DFT results

GaMe3 adsorbed on Si(111), with one Cl on each top Si atom, coverage 0.87 per nm², intact / r2SCAN+rVV10 / shortest nonbonded distance from adsorbate Ga to surface Cl: 3.64 Å
a-Si3N4 surface bearing 4.3 NH2 groups and 4.3 NH groups per nm², reaction N-H* + ZrCp(NMe2)3 → N-Zr(C5H5)(NMe2)2* + HNMe2 (ZrCp(NMe2)3 = (cyclopentadienyl)tris(dimethylamido)zirconium), 1.16 nm² cell, gas at 10 Pa / transition-state theory on r2SCAN+rVV10 (remark: this method missed its lab check on sticking probabilities; its edge-sharing tetrahedra may be unusually reactive; one patch of a glass that a learned potential made; the slab has a lower form) / log10 of the net rate per site in s⁻¹, ignoring competing reactions (150 °C): 2.8 / log10 of the net rate per site in s⁻¹, ignoring competing reactions (250 °C): 1.5 / log10 of the net rate per site in s⁻¹, ignoring competing reactions (350 °C): 0.6 / log10 of the net rate per site in s⁻¹, ignoring competing reactions (450 °C): -0.1
indium gallium oxide (amorphous, 1 In per 5 Ga), In atom (neighbours O at 2.07, 2.10, 2.14 and 2.18 Å; nearest metal Ga at 2.90 Å; 3.94 Å from the defect) with the most spin in its sphere at an O vacancy holding one H (charge 0; as H on metal; the missing O was bonded to 1 In and 2 Ga; nearest metals Ga at 1.8 Å, In at 2.1 Å, Ga at 2.7 Å, Ga at 3.5 Å and Ga at 3.6 Å) / LAK on r2SCAN geometries (remark: a learned potential made the glass; it may ionize in a larger cell; this form is never the stable one in HSE06) / net s spin on the atom (in its PAW sphere): 0.166 electrons / net p spin on the atom (in its PAW sphere): 0.058 electrons / net d spin on the atom (in its PAW sphere): 0.000 electrons
TiO2:Ba,Ta (rutile, 1 Ba_Ti + 2 Ta_Ti in 8 f.u.), lowest arrangement found, stress-free, space group Cm / r2SCAN+rVV10 (remark: not checked against measurements; the rutile cell is probably only metastable; the rutile cell is partly reconstructed) / mean bond length of Ta: 1.975 Å / shortest bond of Ta: 1.871 Å / effective coordination number of Ta: 5.7 / largest displacement of Ta from its ideal site: 0.26 Å / mean bond length of Ti: 1.890 Å / shortest bond of Ti: 1.756 Å
AlOs in Pm-3m, interstitial nitrogen atom (N_i), most stable site, N next to 2 Al and 4 Os, N taken from N2 gas / PBEsol on rescaled r2SCAN geometries (remark: not checked against measurements) / solution energy (without zero-point energy): 0.92 eV / solution energy (with zero-point energy from r2SCAN): 0.95 eV
a-SiC:H with 42 at.% H (modeled as Si40C44H60), reaction Si-CH3 + H2 → Si-H + CH4 of one molecule with one Si-CH3 bond, at one 1.88 Å bond picked as typical, with the attacked Si bonded to 4 C, and the leaving C to 3 H and 1 Si at angles of 106°, 108° and 120° to the bond / r2SCAN on r2SCAN+rVV10 geometries (remark: barely checked against measurements; the glass is a bond-switching model; other bonds change too; probably about 0.2 eV too low, to judge by coupled cluster on molecules) / transition-state energy (relative to the free gas and the empty glass): 3.08 eV / activation barrier (from the molecule's lowest state beside the bond): 2.85 eV
amorphous InGaZnO4 cooled from the melt at 270 K/ps, O atom (bonded to 1 In, 2 Ga and 1 Zn; 2.71 Å from the defect) at an O vacancy holding one H (charge +1; as H on metal; the missing O was bonded to 2 In, 1 Ga and 1 Zn; nearest metals In at 2.0 Å, Zn at 2.2 Å, In at 2.8 Å, Ga at 3.3 Å and Ga at 3.5 Å) / HSE06 on r2SCAN geometries (remark: such values missed their lab check; a learned potential made the glass; includes a lasting rearrangement of the glass) / quadrupole coupling C_Q of ¹⁷O: 1.49 MHz
Ir(111) with adsorbed H2O / RPBE//rev-vdW-DF2 (remark: the same calculation in rev-vdW-DF2 missed its lab check) / adsorption energy (negative if bound): -0.08 eV
polar Pca2_1 Hf0.5Zr0.5O2(001) slab between the (110) faces of two tungsten electrodes shorted together, 8 cation planes thick, ordered alloy, bcc W strained to fit the film, abrupt single-domain model, polarization counted from cubic fluorite, with W in place of all the outermost cations and 1 O added for each outermost cation at its top interface, polarized toward the top interface, planes counted from the interface that the polarization points away from / r2SCAN+rVV10 (remark: not checked against measurements) / density of states at the Fermi level in cation plane 1: 0.11 per eV per cation / density of states at the Fermi level in cation plane 2: 0.0068 per eV per cation / density of states at the Fermi level in cation plane 3: 0.00036 per eV per cation / density of states at the Fermi level in cation plane 4: 4.2e-05 per eV per cation / density of states at the Fermi level in cation plane 5: 0.00024 per eV per cation / density of states at the Fermi level in cation plane 6: 0.0029 per eV per cation
loss of Cl⁻ from TiCl3(NH2) on gas-phase electron attachment to leave neutral TiCl2(NH2) / CCSD(T)//ωB97X-D3(BJ) (remark: not checked against measurements; some of this molecule's thresholds have a large triples correction) / thermochemical threshold energy at 0 K: 0.59 eV
H-terminated Si0.5Ge0.5(001)-(2×1) at the in-plane lattice parameter of Si (−2.0% strain), reaction SiH4(g) + H* → SiH3* + H2(g) (exchange with a surface group; the molecule's Si atom gives one of its own H atoms to the leaving group, and takes the surface's) at a surface Si atom, 2.36 nm² cell / transition-state theory on ωB97M-V//r2SCAN+rVV10 with a CCSD(T) cluster correction (remark: not checked against measurements; one random arrangement of the alloy) / log10 of the rate of crossing the barrier in s⁻¹ (from the gas at 1 Torr, per free site, 400 °C): -12.2 / log10 of the rate of crossing the barrier in s⁻¹ (from the gas at 1 Torr, per free site, 600 °C): -8.1 / log10 of the rate of crossing the barrier in s⁻¹ (from the gas at 1 Torr, per free site, 800 °C): -5.4 / log10 of the rate of crossing the barrier in s⁻¹ (from the gas at 1 Torr, per free site, 1000 °C): -3.6 / log10 of the rate constant of crossing the barrier in s⁻¹ (from the adsorbed state, 400 °C): -5.2 / log10 of the rate constant of crossing the barrier in s⁻¹ (from the adsorbed state, 600 °C): -0.9
D022 Pd3Ta / TASK (remark: not checked against measurements) / Fermi surface area summed over both spins: 20.5 Å⁻² / mean Fermi velocity: 6.78 ×10⁵ m/s / density of states at the Fermi level: 0.311 states/(eV atom)
an isolated pair of neutral Br and Bi atoms, lowest electronic state found, classical scattering by the repulsive part of the potential, by centre-of-mass energy / scalar-relativistic LDA (remark: not checked against measurements) / momentum-transfer cross section (at 100 eV): 5.44 Å² / momentum-transfer cross section (at 300 eV): 3.47 Å² / momentum-transfer cross section (at 1000 eV): 1.97 Å² / momentum-transfer cross section (at 3000 eV): 1.07 Å²
Si substituting for Al at the Σ3 (112)[1-10] symmetric tilt grain boundary in CsCl-type NiAl, 1.24 solute atoms per nm² / r2SCAN + Landauer transport (remark: this method missed its lab check on pure metals' clean boundaries; may not be converged) / specific resistance added to the clean boundary's: 0.024 fΩ m² / specific resistance: 0.315 fΩ m² / mean electron reflection probability: 24.8 % / Landauer conductance per area: 0.7879 ×10¹⁵ S/m²
the reaction Ru(EtCp)(dmpd)* → Ru(CH3C(CH)CHC(CH2)CH3)(EtCp)* + H* on Ru(0001) precovered with 5.0 H per nm², 1.59 nm² cell, dmpd: 2,4-dimethylpentadienyl / harmonic transition-state theory on optB88-vdW//rev-vdW-DF2 (remark: the same calculation in rev-vdW-DF2 missed its lab check on clean surfaces' barriers; the search may have missed a lower arrangement of the layer; may be too fast, as any rise to the separated fragments isn't counted) / log10 of the forward rate constant in s⁻¹ (200 °C): 8.6 / log10 of the forward rate constant in s⁻¹ (300 °C): 9.3 / log10 of the forward rate constant in s⁻¹ (400 °C): 9.9
antipolar orthorhombic (Pbca) ZrO2 with Si on 12.5% of the cation sites, with the dopants filling adjacent cation planes in turn, normal to the polar phase's c axis, stress-free, Zr28Si4O64 cell / PBEsol (remark: not checked against measurements) / shortest edge of the pseudocubic cell: 5.012 Å / middle edge of the pseudocubic cell: 5.042 Å / longest edge of the pseudocubic cell: 5.215 Å